TiSnS4 (space group C2/m), sheet, 1 layer | optB88-vdW | cleavage energy: 0.4 J/m²
Mg2GeSiN4 (space group P21), neutral Mg vacancy (site 1 of 2), 32-atom cell | PBEsol+D3(BJ) | net spin moment of the cell: 2 μB | largest spin moment on one atom: 0.445 μB
α-calcium digermanide | DFT-PBE (remark: doubtful: it includes the strain energy of another functional's geometry) | formation energy: -0.5 eV per atom
AlGaO3 (space group P-1, triclinic) | DFT-PBE | lattice constant a: 2.951 Å | lattice constant b: 5.629 Å | lattice constant c: 6.283 Å
Ge7C (space group P-43m) | BLYP | density of states within about 0.4 eV of the Fermi level: 0.083 states/eV per atom
BiGe2SbTe5 (space group Cm, monoclinic) | DFT-PBE (remark: doubtful: the gap is so narrow that the bands may be inverted) | electron effective mass: 0.16 electron masses
Zn5Se4Te (space group I-4m2), Sb substituting for Zn (site 1 of 3), 20% Sb | DFT-PBEsol | computed widest gap near the Fermi level: 0.211 eV | computed gap between filled and empty levels: 0.000 eV
Ge3N8Si3 (space group P-6, hexagonal), Al atom occupying a Ge lattice site, 16.7% Al | DFT-PBEsol | lattice constant a: 7.860 Å | lattice constant c: 2.991 Å | mean distance from the doped site to its 4 nearest neighbours: 1.844 Å | change in volume per atom: 0.328 %
Cs2FN, (100) thin film, about 7 Å thick (on the ordered crystal's own axes), with Na for the outermost Cs | DFT-PBEsol | mean distance to the nearest neighbour: 2.236 Å | height between the outermost atoms: 4.508 Å | distance from a replaced site to the nearest atom of the rest of the film: 2.345 Å
Sr2HfRuO6 (space group I4/m), Cl substituting for O (6-fold site), 16.7% Cl | DFT-PBE | net spin moment of the cell: 0.990 μB | largest spin moment on one atom: 0.723 μB
HgTe2Zn (space group P-4m2, tetragonal) | DFT-PBE | bulk modulus: 51 GPa
GaIn3O6 (space group R3) | SevenNet-l3i5 (machine-learned potential) | volume: 12 Å³ per atom